Simulation summary

| crystal | space group | experiment | method | remark | result |
|---|---|---|---|---|---|
| trigonal TmAgTe2 | P-3m1 | - | r2SCAN+rVV10 | 4f levels left out | band-gap shift per unit pressure -74.1 meV/GPa; calculated dE_g/d ln V 4.21 eV; calculated slope of the minimum direct gap vs. ln(V/V<sub>0</sub>) 3.91 eV; bulk modulus under hydrostatic loading 56.8 GPa |
| Cu<sub>3</sub>O<sub>3</sub>F | #2 | - | r²SCAN | - | band-gap shift per unit pressure 12.7 meV/GPa; calculated dE_g/d ln V -1.21 eV; calculated slope of the minimum direct gap vs. ln(V/V<sub>0</sub>) -1.20 eV; relative change in magnetic moment per unit volumetric strain, (dM/M)/(dV/V) -0.69; bulk modulus under hydrostatic loading 95.4 GPa |
| PdSiSe<sub>3</sub> | #12 | - | r2SCAN+rVV10 | - | band-gap shift per unit pressure -131 meV/GPa; calculated dE_g/d ln V 2.82 eV; calculated slope of the minimum direct gap vs. ln(V/V<sub>0</sub>) 3.08 eV; bulk modulus under hydrostatic loading 21.4 GPa |
| Ag<sub>2</sub>SiO<sub>3</sub> | #19 | - | r²SCAN | - | band-gap shift per unit pressure 1.2 meV/GPa; calculated dE_g/d ln V -0.12 eV; calculated slope of the minimum direct gap vs. ln(V/V<sub>0</sub>) -0.15 eV; bulk modulus under hydrostatic loading 96.8 GPa |
| NiF<sub>3</sub> | #12 | - | r2SCAN+U+rVV10 | - | band-gap shift per unit pressure -14.8 meV/GPa; calculated dE_g/d ln V 0.46 eV; calculated slope of the minimum direct gap vs. ln(V/V<sub>0</sub>) 0.69 eV; relative change in magnetic moment per unit volumetric strain, (dM/M)/(dV/V) 0.15; bulk modulus under hydrostatic loading 30.8 GPa |
| CsAlSiO4 | Pna21 | bulk modulus = 42 GPa (ABW framework type zeolite, orthorhombic, 298 K, third-order Birch-Murnaghan fit, synchrotron powder X-ray diffraction) | r²SCAN | - | band-gap shift per unit pressure 144 meV/GPa; calculated dE_g/d ln V -7.03 eV; calculated slope of the minimum direct gap vs. ln(V/V<sub>0</sub>) -7.03 eV; bulk modulus under hydrostatic loading 48.7 GPa |
| LiH | Fm-3m | bulk modulus = 35.7 GPa (NaCl structure) | r²SCAN | - | band-gap shift per unit pressure -17.4 meV/GPa; calculated dE_g/d ln V 0.63 eV; calculated slope of the minimum direct gap vs. ln(V/V<sub>0</sub>) 0.63 eV; bulk modulus under hydrostatic loading 36.3 GPa |
| BaEr<sub>2</sub>S<sub>4</sub> | #62 | - | r²SCAN | 4f levels left out | band-gap shift per unit pressure -38.7 meV/GPa; calculated dE_g/d ln V 2.59 eV; calculated slope of the minimum direct gap vs. ln(V/V<sub>0</sub>) 2.59 eV; bulk modulus under hydrostatic loading 67.0 GPa |
| spinel MnSc<sub>2</sub>Se<sub>4</sub> | - | - | r²SCAN | - | band-gap shift per unit pressure -30.9 meV/GPa; calculated dE_g/d ln V 1.99 eV; calculated slope of the minimum direct gap vs. ln(V/V<sub>0</sub>) 1.99 eV; relative change in magnetic moment per unit volumetric strain, (dM/M)/(dV/V) 0.09; bulk modulus under hydrostatic loading 64.4 GPa |
| BiFeSc<sub>2</sub>O<sub>6</sub> | #146 | - | r2SCAN+U | - | band-gap shift per unit pressure -0.1 meV/GPa; calculated dE_g/d ln V 0.01 eV; calculated slope of the minimum direct gap vs. ln(V/V<sub>0</sub>) -0.12 eV; relative change in magnetic moment per unit volumetric strain, (dM/M)/(dV/V) 0.03; bulk modulus under hydrostatic loading 165 GPa |
| CrSbSe<sub>3</sub> | #62 | - | r2SCAN+rVV10 | - | band-gap shift per unit pressure -17.3 meV/GPa; calculated dE_g/d ln V 0.69 eV; calculated slope of the minimum direct gap vs. ln(V/V<sub>0</sub>) 0.13 eV; relative change in magnetic moment per unit volumetric strain, (dM/M)/(dV/V) 0.26; bulk modulus under hydrostatic loading 39.8 GPa |
| C<sub>14</sub>H<sub>14</sub>CoN<sub>8</sub>O<sub>2</sub> | #14 | - | r2SCAN+rVV10 | - | band-gap shift per unit pressure -50.2 meV/GPa; calculated dE_g/d ln V 0.72 eV; calculated slope of the minimum direct gap vs. ln(V/V<sub>0</sub>) 0.72 eV; relative change in magnetic moment per unit volumetric strain, (dM/M)/(dV/V) 0.01; bulk modulus under hydrostatic loading 14.3 GPa |